Computed values

- bare Ru(0001), H2O adsorbed on a full inhibitor layer of chlorotrimethylsilane (bound by SiMe3Cl → SiC3H8Cl* + ½ H2; 2.5 per nm²), 1.57 nm² cell: transition-state theory on rev-vdW-DF2//r2SCAN+rVV10 (remark: r2SCAN+rVV10 missed its lab check on layers' densities and losses; includes a rearrangement of the surface; some of the layer's molecules broke further as it was packed) activation energy of non-dissociative desorption at 250 °C (Arrhenius) 0.34 eV, decadic logarithm of the molecular desorption rate constant in s⁻¹ at 150 °C 12.2, decadic logarithm of the molecular desorption rate constant in s⁻¹ at 250 °C 13.0
- amorphous SiO2 with 4.1 OH per nm², HfCl4 adsorbed on a full inhibitor layer of benzoic acid (bound by PhCOOH + OH* → C7H5O2* + H2O; 3.4 per nm²), 1.45 nm² cell: transition-state theory on optB88-vdW//r2SCAN+rVV10 (remark: not checked against measurements; one patch of a glass that a learned potential made; the slab has a lower form; with estimated vibrations) activation energy of non-dissociative desorption at 250 °C (Arrhenius) 1.05 eV, decadic logarithm of the molecular desorption rate constant in s⁻¹ at 150 °C 5.4, decadic logarithm of the molecular desorption rate constant in s⁻¹ at 250 °C 7.8, decadic logarithm of the molecular desorption rate constant in s⁻¹ at 350 °C 9.5
- bare (111) face of copper, tetrakis(dimethylamido)hafnium adsorbed on a full inhibitor layer of isopropanol (bound by iPrOH → C3H7O* + ½ H2; 3.4 per nm²), less one molecule per cell,, in-plane cell area 1.48 nm²: transition-state theory on r2SCAN+rVV10 (remark: not checked against measurements; with estimated vibrations) activation energy of non-dissociative desorption at 250 °C (Arrhenius) 0.88 eV, log10 of the pre-exponential factor for molecular desorption in s⁻¹ at 250 °C 19.1, decadic logarithm of the molecular desorption rate constant in s⁻¹ at 150 °C 8.6, decadic logarithm of the molecular desorption rate constant in s⁻¹ at 250 °C 10.6, decadic logarithm of the molecular desorption rate constant in s⁻¹ at 350 °C 12.0
- bare (110) face of tungsten, Mo(C6H6)2 adsorbed on a full inhibitor layer of aniline (bound by aniline → C6H6N* + ½ H2; 2.7 per nm²), less one molecule per cell,, in-plane cell area 1.48 nm²: transition-state theory on rev-vdW-DF2//r2SCAN+rVV10 (remark: not checked against measurements; a structure isn't fully relaxed; with estimated vibrations) activation energy of non-dissociative desorption at 250 °C (Arrhenius) 1.07 eV, decadic logarithm of the molecular desorption rate constant in s⁻¹ at 150 °C 4.7, decadic logarithm of the molecular desorption rate constant in s⁻¹ at 250 °C 7.2, decadic logarithm of the molecular desorption rate constant in s⁻¹ at 350 °C 8.9